Simulation summary

LDA run on FeMn2CGa (P4/mmm) (remark: doubtful: it includes the strain energy of another functional's geometry) finished: formation energy from the elements = -0.1 eV per atom
LDA run on YZr2Ni3Al3 (Imm2) (remark: doubtful: it includes the strain energy of another functional's geometry) finished: formation energy from the elements = -0.6 eV per atom
PBE run on NiCo2Si6 (P-3m1) finished: formation energy from the elements = -0.5 eV per atom
PBE run on As8Te9 (R-3m) (remark: doubtful: it includes the strain energy of another functional's geometry) finished: formation energy from the elements = 0.0 eV per atom
PBEsol run on SnSi2 (I4/mmm) finished: formation energy from the elements = 0.3 eV per atom
MACE-MPA-0 (machine-learned potential) run on TiNbNi2Si4 (P2/m) finished: formation energy from the elements = -0.5 eV per atom
PBE run on Fe3Pd (P-6m2) finished: formation energy from the elements = 0.1 eV per atom
PBE run on Ho3Fe2Rh2Ge4 (Immm) finished: formation energy from the elements = -0.6 eV per atom
PBE run on ScGaAl2N4 (P3m1) (remark: doubtful: it includes the strain energy of another functional's geometry) finished: formation energy from the elements = -1.1 eV per atom
PBE+U run on Rb2Fe2Nb4O13 (C2/m) finished: formation energy from the elements = -2.7 eV per atom
PBEsol run on CSi9 (I-4m2) finished: formation energy from the elements = 0.2 eV per atom
PBEsol run on cadmium pyrophosphate (C2/m) finished: formation energy from the elements = -1.9 eV per atom
PBEsol run on Sb2Ga3P5 (R3m) finished: formation energy from the elements = -0.1 eV per atom
LAK run on VPd3 (I4/mmm) (remark: doubtful: it includes the strain energy of another functional's geometry) finished: formation energy from the elements = -0.2 eV per atom
r2SCAN run on GaSc6InN8 (C2/m) (remark: doubtful: it includes the strain energy of another functional's geometry) finished: formation energy from the elements = -1.6 eV per atom
LDA run on InAl2As3 (C222) (remark: doubtful: it includes the strain energy of another functional's geometry) finished: formation energy from the elements = -0.4 eV per atom
WC run on InCu3O2 (Pmma) (remark: doubtful: it includes the strain energy of another functional's geometry) finished: formation energy from the elements = -0.4 eV per atom
SevenNet-0 (machine-learned potential) run on CaMgGe (F-43m) finished: formation energy from the elements = -0.5 eV per atom
MACE-MPA-0 (machine-learned potential) run on Sr4RhNbO8 (C2/m) finished: formation energy from the elements = -2.6 eV per atom
PBE run on TaIrTe4, sheet finished: formation energy from the elements = -0.4 eV per atom
PBE run on RuCuAl2 (Cmme) finished: formation energy from the elements = -0.5 eV per atom
PBE run on indium monosulfide (Fm-3m) (remark: doubtful: it includes the strain energy of another functional's geometry) finished: formation energy from the elements = -0.4 eV per atom [lab value: InS (Pnnm): formation enthalpy -138.1 kJ/mol (298.15 K)]
PET-OMAD-S (machine-learned potential) run on CaAg4Cd2Sn (R-3m) finished: formation energy from the elements = -0.1 eV per atom
PBEsol run on Cd6Se5Te (Cm) finished: formation energy from the elements = -0.5 eV per atom